Within isotropic Eliashberg theory in r²SCAN, NaCl-type dysprosium monosulfide is found to have a superconducting temperature by isotropic Eliashberg theory of 3.4 K.

Within r2SCAN meta-GGA, YAl3O6 in C2/c is found to have a lattice thermal conductivity in its best direction at 300 K by the Boltzmann equation in r2SCAN of 9.83 W/(m K).

The (210) facet of B2 rhodium aluminide in Pm-3m was studied in DFT (PBEsol), where its surface energy equals 2.41 J/m².

The (111) facet of Li2SrO in P4/nmm was studied in r2SCAN meta-GGA, where its surface energy equals 0.53 J/m².